Calculated properties

one-shot HSE06 on r2SCAN+rVV10 orbitals and geometries gives a freestanding Hf0.5Zr0.5O2 membrane with (011) faces and 8 cation layers, derived from the polar oIII polymorph (Pca2_1) (P ∥ c, alternating Hf/Zr planes, 4 H2O(ads)/37 Å² on each face) (remark: the same calculation in r2SCAN+rVV10 missed its lab check; includes the effect of the field from its faces' net charge; rough, as the bare film leaves this phase) an energy change from the bare film (per H2O taken up, negative if favorable) of -0.851 eV.